Computed values

CTaW (C2/m) by PBE => formation energy -0.38 eV per atom
MoS$_8$V$_2$W (Pmm2) by PBE+D3(BJ) => formation energy -0.97 eV per atom